Crystal, Space group, Case, Theory, Remark, "Migration barrier for O by vacancies along the easiest path, by HSE06 [eV]"
ZnNi9O10, No. 2, -, "HSE06 (on a learned potential's structures, which DFT didn't relax again where its forces were small, with any size correction from that potential's own relaxations, and in HSE06's lattice)", here with no correction for the supercell's size, 2.30
NiGe(BO3)2, No. 148, -, "HSE06 (on a learned potential's structures, which DFT didn't relax again where its forces were small, with any size correction from that potential's own relaxations, and in HSE06's lattice)", -, 1.48
Ga2MoO6, No. 136, "ion: O, by: vacancy, directions: 1", "a search for hops corrected in HSE06 (with a learned potential, which alone relaxed some or all structures)", here with no correction for the supercell's size, 0.90
copper chromite, No. 141, "ion: O, by: vacancy, directions: 1", "a search for hops corrected in HSE06 (with a learned potential, which alone relaxed some or all structures)", -, 1.52
La2NiO4, No. 64, -, "a search for hops corrected in HSE06 (with a learned potential, which alone relaxed some or all structures)", here with no correction for the supercell's size, 0.75
zinc antimonate, No. 136, -, "HSE06 (on a learned potential's structures, which DFT didn't relax again where its forces were small, with any size correction from that potential's own relaxations, and in HSE06's lattice)", here with no correction for the supercell's size, 1.20
double perovskite Ba2NiMoO6, No. 225, "ion: O, by: vacancy, directions: 1", "a search for hops corrected in HSE06 (with a learned potential, which alone relaxed some or all structures)", -, 1.26
beta-BiFeO3, Pnma, -, "HSE06 (on a learned potential's structures, which DFT didn't relax again where its forces were small, with any size correction from that potential's own relaxations, and in HSE06's lattice)", here with no correction for the supercell's size, 0.40
orthorhombic neodymium orthoferrite, -, -, "HSE06 (on a learned potential's structures, which DFT didn't relax again where its forces were small, with any size correction from that potential's own relaxations, and in HSE06's lattice)", here with no correction for the supercell's size, 0.50
Ba2MgMoO6, No. 225, "ion: O, by: vacancy, directions: 1", "a search for hops corrected in HSE06 (with a learned potential, which alone relaxed some or all structures)", -, 1.30
PbGe2O6, P42/mnm, "ion: O, by: vacancy, directions: 1", "a search for hops corrected in HSE06 (with a learned potential, which alone relaxed some or all structures)", here with no correction for the supercell's size, 0.84
rhombohedral lanthanum nickel manganite, No. 148, -, "HSE06 (on a learned potential's structures, which DFT didn't relax again where its forces were small, with any size correction from that potential's own relaxations, and in HSE06's lattice)", here with no correction for the supercell's size, 0.93
Li2Mn3O7, No. 2, "ion: O, by: vacancy, directions: 1", "a search for hops corrected in HSE06 (with a learned potential, which alone relaxed some or all structures)", here with no correction for the supercell's size, 2.06
monoclinic hafnium oxide, -, -, "HSE06 (on a learned potential's structures, which DFT didn't relax again where its forces were small, with any size correction from that potential's own relaxations, and in HSE06's lattice)", here with no correction for the supercell's size, 0.85
LaLuO3, Pnma, "ion: O, by: vacancy, directions: 1", "a search for hops corrected in HSE06 (with a learned potential, which alone relaxed some or all structures)", here with no correction for the supercell's size, 0.46
wolframite-type MgMoO4, P2/c, -, "HSE06 (on a learned potential's structures, which DFT didn't relax again where its forces were small, with any size correction from that potential's own relaxations, and in HSE06's lattice)", here with no correction for the supercell's size, 1.09